Calculated properties

Q: What does r2SCAN meta-GGA give for triclinic Cu2ZnSnS3Se (P1, #1) (+1% strain applied along the [010] axis)?
A: The largest Sn–ligand distance in the first coordination shell is 2.547 angstrom and the average lateral strain is -0.382 %.

Task: estimate the r2SCAN meta-GGA result for monoclinic Mg2Sn2Se3Te (Cm, #8) (-3% (100) biaxial strain).
Answer: largest Sn–ligand distance in the first coordination shell 3.101 angstrom and (100) out-of-plane strain 2.408 %